First-principles data

When B3GaAs4 (P3m1) is calculated with PBEsol, the E_form is 0.06 eV atom⁻¹. We ran PBEsol on Cd4STe3 (P3m1) and found that its E_form is -0.41 eV atom⁻¹. We ran r2SCAN on Ca8Zn3Ag (P422) and found that its E_form is -0.17 eV atom⁻¹. When Ti3NbPd8 (Immm) is calculated with PBEsol, the E_form is -0.59 eV atom⁻¹. We ran LDA on Mg2PbSiPAs3 (P1) (remark: doubtful: it includes the strain energy of another functional's geometry) and found that its E_form is -0.22 eV atom⁻¹. When Ru2ZrN (Cmmm) is calculated with PBEsol, the E_form is -0.29 eV atom⁻¹. We ran PBEsol on MgCu2In2S5 (Cm) and found that its E_form is -0.68 eV atom⁻¹. We ran HSE06 on Au6Pd (P4/mmm) and found that its E_form is 0.00 eV atom⁻¹. We ran PBEsol on Be4CdZn3Te8 (P3m1) and found that its E_form is -0.32 eV atom⁻¹. We ran r2SCAN on BaP4 (P21/c) and found that its E_form is -0.55 eV atom⁻¹. We ran HSE06 on Eu4Sb2O (I4/mmm) and found that its E_form is -1.72 eV atom⁻¹. When Ti3Ru3C2N4 (P3m1) is calculated with MACE-MPA-0 (machine-learned potential), the E_form is -0.52 eV atom⁻¹. When In2CF2 (P-3m1) is calculated with LDA, the E_form is -0.90 eV atom⁻¹. We ran r2SCAN on Mg2AgSb (Fm-3m) and found that its E_form is -0.11 eV atom⁻¹. When Mo3STe5 (P3m1) is calculated with r2SCAN+rVV10, the E_form is -0.22 eV atom⁻¹. We ran LDA on ScHf2N (Cmmm) and found that its E_form is -1.10 eV atom⁻¹. We ran r2SCAN on LuBS3 (C2/m) and found that its E_form is -1.26 eV atom⁻¹. We ran SOGGA11 on Cd3HgSTe3 (P3m1) and found that its E_form is -0.45 eV atom⁻¹. We ran PET-MAD-S 1.6+D3(BJ) (machine-learned potential) on K4InI5 (I4/m) and found that its E_form is -1.66 eV atom⁻¹. We ran HSE06 on PNSe (P32) (remark: doubtful: it includes the strain energy of another functional's geometry) and found that its E_form is 0.05 eV atom⁻¹. When MgCa3O4 (Cmmm) is calculated with PBEsol, the E_form is -2.93 eV atom⁻¹. We ran PET-OMat-S (machine-learned potential) on Zr2PdAl3 (R-3m) and found that its E_form is -0.70 eV atom⁻¹. We ran rev-vdW-DF2 on Ta5Cu (Cmmm) and found that its E_form is 0.12 eV atom⁻¹. We ran r2SCAN+SOC on Cs3F2I (P-3m1) and found that its E_form is -2.47 eV atom⁻¹. We ran PET-MAD-S 1.6 (machine-learned potential) on Zr6AgIn (Pm-3) and found that its E_form is -0.14 eV atom⁻¹. We ran r2SCAN on LaPdAl4Ge2 (R-3m) and found that its E_form is -0.64 eV atom⁻¹. When Ba3CaSe4 (Pm-3m) is calculated with OFR2, the E_form is -2.13 eV atom⁻¹. When Y2H2SOSe2 (Pm) is calculated with r2SCAN, the E_form is -1.75 eV atom⁻¹. We ran OFR2 on TaMo (Fd-3m) and found that its E_form is -0.09 eV atom⁻¹. We ran r2SCAN on CaAuMgSi2 (I-4m2) and found that its E_form is -0.52 eV atom⁻¹. When Pt5Ag (P4/mmm) is calculated with LDA (remark: doubtful: it includes the strain energy of another functional's geometry), the E_form is 0.03 eV atom⁻¹. We ran PBEsol on ZrTi3N2 (Amm2) and found that its E_form is -1.41 eV atom⁻¹.